{"formula": "NH2/OH/NH-terminated amorphous Si2N2O (1.7, 3.4 and 3.4 groups/nm², respectively)", "case": "reaction O-H* + MoCl5 → O-MoCl4* + HCl at a full inhibitor layer of (dimethylamino)trimethylsilane (bound by SiMe3(NMe2) + H* → SiC3H9* + C2H7N; 2.5 per nm²), less one molecule per cell,, 1.18 nm² supercell, gas pressure 10 Pa", "xc": "transition-state theory on r2SCAN+rVV10", "remark": "not checked against measurements; an unconfirmed saddle; its edge-sharing tetrahedra may be unusually reactive; one patch of a glass that a learned potential made; the slab has a lower form; with estimated vibrations", "log10 of the net rate per site in s⁻¹ at 250 °C, ignoring competing reactions": -1.9, "log10 of the net rate per site in s⁻¹ at 400 °C, ignoring competing reactions": -2.3, "log10 of the net rate per site in s⁻¹ at 550 °C, ignoring competing reactions": -2.4}
{"formula": "B-Nb2O5", "sg": "C2/c", "case": "interstitial C", "xc": "DD-RSH-CAM", "remark": "a lower state may be missing; this method missed its lab check", "charge-state transition level (+4/+3) referenced to the VBM [eV]": 3.90, "charge-state transition level (+4/+3) under the CBM [eV]": 1.07, "charge-state transition level (+3/0) referenced to the VBM [eV]": 4.28, "charge-state transition level (+3/0) under the CBM [eV]": 0.68}
{"formula": "interstitial H in amorphous InGaZnO4 of low density (5.24 g/cm³)", "case": "charge +1, as a hydroxyl whose O is bonded to Zn at 2.12 Å, In at 2.25 Å, In at 2.40 Å, with the next O 2.13 Å from H", "xc": "r2SCAN", "remark": "a learned potential made the glass; this method's wavenumbers just missed their lab check", "calculated harmonic O-H stretch frequency [1/cm]": 3645, "oxygen–hydrogen bond length [Å]": 0.970, "Bader charge of H [e]": 0.59}
{"formula": "Mo(NH)(CO)2* → Mo(CO)2* + NH* on the Mo/N-terminated β-Mo2N(001) surface", "xc": "rev-vdW-DF2", "Mo-N bond length in the transition state (breaking bond) [Å]": 2.86, "magnitude of the imaginary vibrational wavenumber at the saddle point, slab kept rigid [1/cm]": 253, "net adsorbate charge at the transition state from Bader analysis [e]": -1.56, "ZPE correction to the forward barrier [eV]": -0.04}
{"formula": "α-quartz germanium dioxide", "case": "Sn incorporated on the Ge sublattice (Sn_Ge)", "xc": "r2SCAN", "Q_Bader(Sn), q = 0 [e]": 2.53}
{"formula": "the aqueous cleavage of the Si-Si bond of SiF3-Si(SiH3)3 (a cluster model of silicon) by water", "case": "3 further explicit waters, in pure water, associative path", "xc": "LC-ωPBE-D3(BJ)/SMD//B3LYP-D4", "remark": "this method missed its lab check", "largest free energy barrier at 25 °C measured from the reactants or any preceding minimum [kJ mol⁻¹]": 84.7, "log10 of the pseudo-first-order Eyring rate constant per bond in s⁻¹ at 25 °C in pure water": -2.1}
{"formula": "fluorinated (-111) face of monoclinic-phase ZrO2 carrying 18.0 fluorine atoms per square nanometer", "case": "surface Zr atom (bonded to 3 F and 4 O; 2.7 Å below the surface's top heavy atom; one of 3 alike)", "xc": "PBEsol ΔSCF on r2SCAN+rVV10 geometries", "remark": "its lab check passed, but had no case like this; the surface is metastable, as it has a lower form; its calibration, in a metal, may not carry over; less sure for a transition metal in a compound", "EB(Zr 3d5/2) (E_vac = 0, calibrated to one experimental line) [eV]": 189.21}
{"formula": "gas-phase dissociative electron attachment e⁻ + Hf(CH2Ph)Cl3 → HfCl3⁻ + CH2Ph", "xc": "B2GP-PLYP-D3(BJ)//ωB97X-D3(BJ)", "remark": "not checked against measurements; spin-contaminated", "thermochemical threshold at 0 K [eV]": 1.94}
{"formula": "gaseous Mo(NtBu)(OH)", "case": "name: (tert-butylimido)(hydroxo)molybdenum", "xc": "binary-encounter-Bethe (BEB) theory on Hartree-Fock orbitals with an ωB97M-V threshold", "remark": "not checked against measurements; Hartree-Fock's electronic state may differ from DFT's", "σ_ion (total, electron impact, 8 eV) [Å²]": 0.0890, "σ_ion (total, electron impact, 10 eV) [Å²]": 0.450, "σ_ion (total, electron impact, 12 eV) [Å²]": 1.07, "σ_ion (total, electron impact, 15 eV) [Å²]": 2.71, "σ_ion (total, electron impact, 20 eV) [Å²]": 6.72, "σ_ion (total, electron impact, 30 eV) [Å²]": 12.6}
{"formula": "Rh(111) under a methylated silica monolayer that faces it with 2 metal-bound oxygens and 2 hydroxyl groups per Si8O12 cell", "case": "model low-k film", "xc": "r2SCAN", "remark": "not checked against measurements; an idealized interface; one of the cells came out magnetic", "energy gained as the hydroxylated monolayer bonds to the metal and releases H2 (positive if favorable) [J/m²]": 0.082}
{"formula": "a-HfO2 functionalized with OH at 6.7 groups/nm²", "case": "S atom (bonded to H and C, and to Hf of the surface) of intact adsorbed PhSH, surface concentration Γ = 0.84 nm⁻²", "xc": "r2SCAN ΔSCF on r2SCAN+rVV10 geometries", "remark": "its lab check passed, but had no case like this; one small patch, and a learned potential made the glass", "BE(S 2p3/2) relative to E_vac of the surface prior to adsorption (single-line experimental calibration) [eV]": 168.73}
{"formula": "a (111) superlattice of perovskite SrTiO3 and LaScO3", "case": "3 and 1 cation planes in turn, stress-free, space group P1", "xc": "r2SCAN+rVV10", "remark": "not checked against measurements; its symmetry isn't settled", "La effective coordination number": 8.6, "maximum lanthanum offset with respect to its site in the ideal structure [Å]": 0.14, "average length of the bonds to titanium [Å]": 1.953, "shortest Ti–ligand distance [Å]": 1.880, "Ti effective coordination number": 5.8, "maximum titanium offset with respect to its site in the ideal structure [Å]": 0.09}
{"formula": "adsorption system SiH3OC(CH3)(CHC(CH3)(O)) on molybdenum (111)", "xc": "rev-vdW-DF2", "remark": "a lower, chelated state may have been missed", "shortest C-Mo distance (adsorbate C, surface Mo) [Å]": 2.29, "shortest O-Mo distance (adsorbate O, surface Mo) [Å]": 2.10, "shortest Si-Mo distance (adsorbate Si, surface Mo) [Å]": 2.51, "shortest H-Mo distance (adsorbate H, surface Mo) [Å]": 1.86, "length of the longest C-C bond within the adsorbed species [Å]": 1.51, "longest C–O bond in the adsorbed species [Å]": 1.40}
{"formula": "Ta at the hcp Ru (21-31) twin grain boundary", "case": "0.93 nm² per solute atom", "xc": "PBEsol", "remark": "the same calculation in r2SCAN missed its lab check", "E_seg at the most favorable segregation site, relative to a substitutional site in bulk Ru (negative if bound) [eV]": -0.64}
{"formula": "AlH(NH3) + H channel of gas-phase AlH2(NH3) dissociation", "xc": "PBE0-D3(BJ)//ωB97X-D3(BJ)", "remark": "not checked against measurements", "bond dissociation energy at 0 K [eV]": 2.53}
{"formula": "isolated neutral Cu–I atom pair", "case": "lowest state found, E(AB) − E(A) − E(B)", "xc": "scalar-relativistic ωB97M-V", "remark": "not checked against measurements", "energy relative to the separated atoms at R = 0.7 Å [eV]": 719.4, "energy relative to the separated atoms at R = 0.8 Å [eV]": 437.0, "energy relative to the separated atoms at R = 0.9 Å [eV]": 263.9, "energy relative to the separated atoms at R = 1 Å [eV]": 159.9, "energy relative to the separated atoms at R = 1.1 Å [eV]": 98.27, "energy relative to the separated atoms at R = 1.2 Å [eV]": 61.13}
{"formula": "polar orthorhombic (Pca21) HfO2 with Zr on 75% of the cation sites", "case": "zero stress, one Zr24Hf8O64 special quasirandom structure (SQS)", "xc": "r2SCAN+rVV10", "average Bader charge of Zr [e]": 2.69, "average Bader charge of Hf [e]": 2.73, "average Bader charge of O [e]": -1.35}
{"formula": "3C-silicon carbide", "case": "B in an interstitial position (B_i), optimal growth conditions for doping, B at -0.03 eV on a chemical-potential scale where the pure element is 0", "xc": "r2SCAN with HSE06 band edges", "remark": "a lower state may be missing; not checked against measurements", "ΔEf(q = +2) with the Fermi energy at the VBM [eV]": 2.50, "ΔEf(q = +1) with the Fermi energy at the VBM [eV]": 4.19, "ΔEf(q = -1) with the Fermi energy at the VBM [eV]": 9.24}
{"formula": "amorphous mixed oxide of indium, gallium and zinc in the atomic proportions 2:2:1", "case": "Ga atom (bonded to 4 O at 1.83 to 1.92 Å), pristine structure from quench run 3", "xc": "HSE06 on r2SCAN geometries", "remark": "such values missed their lab check; a learned potential made the glass", "gallium-71 quadrupolar coupling C_Q [MHz]": 23.7}
{"formula": "N on O's site in amorphous Ga-Zn oxide (Ga:Zn = 1:5)", "case": "at an O site originally bonded to Ga at 1.82 Å, Zn at 1.96 Å, Zn at 2.02 Å, Zn at 2.38 Å, Fermi level at the conduction band minimum, against ½N2 and ½O2", "xc": "HSE06 (relaxed in HSE06)", "remark": "a learned potential made the glass; not checked against measurements, and a related check on crystals missed; one site in one model", "formation energy in charge state +1 [eV]": 5.75, "formation energy in charge state 0 [eV]": 4.43, "formation energy in charge state -1 [eV]": 3.38}
{"formula": "amorphous SiO2 with 4.1 OH per 100 Å² of surface", "case": "MoOCl4 adsorbed on a full inhibitor layer of bis(dimethylamino)dimethylsilane (bound by SiMe2(NMe2)2 + H* → SiC4H12N* + C2H7N; 2.1 per nm²), 1.45 nm² surface unit cell", "xc": "HSE06-D3(BJ)//r2SCAN+rVV10", "remark": "not checked against measurements; one patch of a glass that a learned potential made; the adsorbed precursor is ionized, so this holds only at about one per cell; the slab has a lower form", "E_ads of the molecule (negative = bound) [eV]": -0.91}
{"formula": "antiparallel bilayer of GaS in AbbA CbbC stacking", "case": "stacking notation starts at the bottom, capitals mark anions", "xc": "HSE06-D3(BJ) on r2SCAN+rVV10 geometries", "remark": "not checked against measurements; sensitive to the layer spacing, which this method didn't relax", "energy relative to AbbA BaaB stacking [meV per unit cell]": 0.15}
{"formula": "gaseous VI3⁻", "case": "quartet, anion of: vanadium triiodide", "xc": "ωB97X-D3(BJ)", "mode 1 harmonic frequency (6 modes sorted low to high) [1/cm]": 32, "mode 2 harmonic frequency (6 modes sorted low to high) [1/cm]": 33, "mode 3 harmonic frequency (6 modes sorted low to high) [1/cm]": 71, "mode 4 harmonic frequency (6 modes sorted low to high) [1/cm]": 146, "mode 5 harmonic frequency (6 modes sorted low to high) [1/cm]": 275, "mode 6 harmonic frequency (6 modes sorted low to high) [1/cm]": 275}
{"formula": "monoclinic HfZrO4 (HZO)", "sg": "Pc", "case": "Al–vacancy complex (Al_Hf–V_O), polar orthorhombic phase, Hf and Zr in alternate (001) planes, charge +2, spin 1/2, on the O site with 2 Hf and 2 Zr at a mean 2.19 Å, about C1 symmetry, nucleus: Zr with 7 O at 2.01 to 2.36 Å, 2.36 Å from the atom with the most spin", "xc": "HSE06", "remark": "the isotropic part is numerically unsure by about 3 MHz; the isotropic part lacks core polarization", "⁹¹Zr principal hyperfine coupling constant of smallest magnitude [MHz]": 1.43, "A(⁹¹Zr) principal value (middle in magnitude) [MHz]": 3.26, "⁹¹Zr principal hyperfine coupling constant of largest magnitude [MHz]": 3.60}